At the HSE06 (relaxed in HSE06) level, two H atoms trapped in an O vacancy in low-density amorphous InGaZnO4 (ρ = 5.24 g/cm³) (remark: a learned potential made the glass; not checked against measurements; the RPA puts such levels lower in energy) shows a SD of the (+2/0) CTL over sites of 0.09 eV and a site-to-site standard deviation of the +2/0 thermodynamic transition level, allowing any energy-lowering hop in each charge state of 0.27 eV.